Simulation summary

With HSE06 hybrid DFT, we obtain for rhombohedral SnGe3O6 (space group R3) a median optical excitation energy of 8.559 eV.
Calculations on CdGeAsP (space group I212121) with HSE06 hybrid DFT yield a median optical excitation energy of 4.165 eV.
With r2SCAN meta-GGA, we obtain for O-site S (2-fold site) in rhombohedral In6TeO12 (space group R-3) (x_S = 4.17%) a median optical excitation energy of 8.432 eV.
Calculations on triclinic Si2Sb2TeS5 (space group P1) with HSEsol yield a median optical excitation energy of 3.848 eV.
With PBE0, we obtain for KAu2PSe4 (space group I222) a median optical excitation energy of 6.326 eV.
With revTPSS, we obtain for tetragonal CdSe (space group P4_2/mnm) a median optical excitation energy of 4.704 eV.
With evGW@r2SCAN, we obtain for orthorhombic Bi2SiO5 (space group Cmc2_1) a median optical excitation energy of 8.716 eV.
Calculations on monoclinic Zn4Sn2SiGeN8 (space group Pm) with mBJ yield a median optical excitation energy of 8.369 eV.
With DFT (PBEsol), we obtain for monoclinic Au2SiO3 (space group Cc) a median optical excitation energy of 5.503 eV.
With HSE06 hybrid DFT, we obtain for monoclinic Mg3ZnHf4N8 (space group C2) a median optical excitation energy of 7.814 eV and a ΔE_mix vs. I-42d ZnHfN2 and I-42d MgHfN2 of -0.022 meV/atom.
Calculations on cubic CdO (space group Fm-3m) with r2SCAN meta-GGA yield a median optical excitation energy of 5.712 eV.
Calculations on triclinic Mg4ZnSSe4 (space group P1) with r2SCAN-L yield a median optical excitation energy of 6.399 eV.
With DFT (PBEsol), we obtain for triclinic CdMg3ZnO5 (space group P1) a median optical excitation energy of 7.580 eV and a ΔE_mix vs. I-4 CdZn4O5 and I-4 CdMg4O5 of -4.244 meV/atom.
With HSE06+D3, we obtain for orthorhombic MoSSe (space group Pnnm) a median optical excitation energy of 4.925 eV.
Calculations on La4Cu4S7O (space group R3m) with evGW0@PBEsol yield a median optical excitation energy of 6.132 eV.
With GW (G0W0 from r2SCAN), we obtain for orthorhombic BaSrLa2Cu2S6 (space group Amm2) a median optical excitation energy of 6.527 eV.
Calculations on monoclinic In2S3 (space group Cc) with TPSS yield a median optical excitation energy of 5.496 eV.
With HSE06 hybrid DFT, we obtain for BaAu2SiS2Se2 (space group P21212) a median optical excitation energy of 6.460 eV.
With HSE06 hybrid DFT, we obtain for monoclinic CsRbLiSb (space group P2_1/m) a median optical excitation energy of 3.361 eV.
With r2SCAN meta-GGA, we obtain for monoclinic Pb2Sn2SeTe3 (space group Cm) a median optical excitation energy of 1.920 eV.
With DD-RSH-CAM, we obtain for rhombohedral TlLaIn2Cl6 (space group R3) a median optical excitation energy of 8.403 eV.
Calculations on cubic Li4HfTi3Rh4Pb4 (space group P-43m) with ωB97X yield a median optical excitation energy of 7.652 eV.
With TASK, we obtain for tetragonal SrHfO3 (space group P4/mbm) a median optical excitation energy of 11.23 eV.
Calculations on rhombohedral Al5GaAsP5 (space group R3) with B1WC yield a median optical excitation energy of 5.585 eV.